formula; case; theory; minimum Cu-Al distance [Å]; dilation normal to the GB plane relative to the clean GB [Å]
Cu at the Σ19 (331)[1-10] symmetric tilt CSL boundary in fcc Al; interstitial, 1.15 solute atoms per nm²; r2SCAN; 2.35; 0.11